Simulation summary

## diffusion of the pair of substitutional Mn and a vacancy on Si sites along the (114)[1-10] symmetric tilt grain boundary in C11b MoSi2
r2SCAN results
remark: not checked against measurements
defect formation energy at the boundary minus that of the same defect in bulk MoSi₂: -3.47 eV

## gas-phase reaction WCl₆ + CH₃SH → W(CH₃S)Cl₅ + HCl
ωB97X-D3(BJ) results
entropy of reaction at 298 K and 1 bar: 2.0 J/(mol K)
zero-point energy correction to the reaction enthalpy: -3.1 kJ/mol

## gaseous Lu(iPr-guan)3, from the crystal with space group P-1, 2 formula units per primitive cell, hypothetical packing copied from the Er analogue
rev-vdW-DF2 results
μ: 0.02 D
lowest harmonic vibrational wavenumber: 33 1/cm
average Lu–N bond length: 2.317 Å

## amorphous phase of CaMgSi₂O₆, reaction Mg-O + NH3 → Mg-NH2 + H-O of one molecule with one Mg-O bond, at one 1.99 Å bond picked as typical, with the attacked Mg bonded to 5 O, and the leaving O to 1 Si, 1 Mg and 1 Ca at angles of 101° and 114° to the bond
r2SCAN+rVV10 results
remark: barely checked against measurements; a learned potential made the glass; other bonds change too; probably about 0.2 eV too low, to judge by coupled cluster on molecules; the search is unsure in glasses with a metal; includes the molecule's move from another atom, where it may react more easily; the product is barely a minimum
activation energy E_a from the lowest-energy pre-reaction state at the bond: 2.01 eV

## added helium atom in amorphous Ru₅₀Ta₅₀, mean over cells, no tunneling
RPBE + harmonic transition-state theory on rescaled r2SCAN geometries and vibrations results
remark: not checked against measurements; a site's energy may be too low, if the glass itself settled; for H in metallic glasses such barriers are mostly above the measured ones; a learned potential made the glass; may be off by several orders of magnitude
log10 diff. coeff. (m²/s) at 25 °C: -29.8
log10 diff. coeff. (m²/s) at 100 °C: -25.0
log10 diff. coeff. (m²/s) at 400 °C: -16.6

## α-Al2O3 [R-3c], Ir on Al's site, charge -3, spin 1/2, about C1 symmetry, nucleus: Al with 6 O at 1.84 to 1.97 Å, 4.44 Å from the atom with the most spin
HSE06 results
remark: this charge is never the stable one
²⁷Al quadrupolar coupling constant: -2.21 MHz
asymmetry parameter η: 0.89
spin-up minus spin-down electron count in the atom's Voronoi cell: 0.007 electrons
s-orbital spin population in the atom's PAW sphere: 0.002 electrons
l = 1 component of the spin population in the atom's PAW sphere: 0.003 electrons
d-orbital spin population in the atom's PAW sphere: 0.001 electrons

## amorphous Ga-Zn-O with Ga:Zn = 1:5, O atom (bonded to 2 Ga and 2 Zn; 2.97 Å from the defect) at an O vacancy (charge 0; the missing O was bonded to 2 Ga and 1 Zn; nearest metals Ga at 1.5 Å, Ga at 1.5 Å, Zn at 2.1 Å, Zn at 3.0 Å and Zn at 3.4 Å)
r2SCAN results
remark: such values missed their lab check; a learned potential made the glass; the sign means little, as η is near 1
nuclear quadrupole coupling constant C_Q of ¹⁷O: 2.79 MHz
electric field gradient asymmetry parameter: 0.98

## reaction Ru(EtCp)* + O* → Ru(cyclo[C(CHCH3)CHCHCHCH])* + OH* on Ru(0001)
harmonic transition-state theory on optB88-vdW//rev-vdW-DF2 results
remark: the same calculation in rev-vdW-DF2 missed its lab check on barriers; an adsorbate's ring lies on the surface, and has nearly left its metal; the barrier may be too low, as DFT didn't follow the whole path
base-10 logarithm of the per-site reverse rate constant in s⁻¹ at 300 °C and unit coverages: 7.5

## reaction Al(EtCp)(CH3)2* → Al(EtCp)(CH3)* + CH3* on Al-terminated RuAl(100)
rev-vdW-DF2 results
remark: this method missed its lab check; an adsorbate's ring lies on the surface, and has nearly left its metal
forward barrier E_a,fwd, referenced to the adsorbed reactant: 0.95 eV

## regular Si-Si bond with added OH near the interface of nitrided SiO2 on Si(001), 1.2 Å into the Si from interface 1
HISS results
remark: one site in one model; a metastable level in HSE06; a lower structure may be missing; its rebonding leaves an atom further out short of a bond; the defect moves or rebonds away from this site; the same calculation in HSE06 missed its lab check
0/-1 CTL with respect to the VBM of Si: 1.25 eV

## reaction AlH(CH3)2* → AlH(CH3)* + CH3* on Al-terminated γ-TiAl(110) precovered with 10.2 CH3 per nm², 1.37 nm² cell
rev-vdW-DF2 results
remark: this method missed its lab check on clean surfaces' barriers; the layer has a lower arrangement that the search missed; the surface itself rearranges; the layer rearranges into a higher form than its reference, and a lower one may exist; may include a further rebuilding of the surface; it binds differently on the clean surface; the clean surface's value is doubtful
change in apparent activation energy relative to the clean surface, both measured from the gas phase: 3.71 eV

## an extra La atom in amorphous Na2Si2O5, mean over cells' lowest sites
HSE06 on r2SCAN geometries results
remark: not checked against measurements; a learned potential made the glass; a charge between them is left out, as it didn't stay on the guest
E(3+/+) - E_VBM: 3.83 eV